Relaxed structures from a DFT study of the gas-phase abstraction BBr3 + GeH3 → BBr2 + GeH3Br

They can include metastable forms and fragments. Learned potentials proposed many of the starting structures.

The reactants' complex (1 B, 3 Br, 1 Ge and 3 H atoms, doublet), relaxed in ωB97X-D3(BJ):
8
pbc="F F F"
Br -1.769 1.264 1.076
B -0.008 0.444 1.087
Br 0.209 -1.201 2.096
Br 1.53 1.621 0.95
Ge 0.007 -0.417 -1.02
H -0.149 0.787 -1.952
H -1.18 -1.38 -1.075
H 1.359 -1.118 -1.162
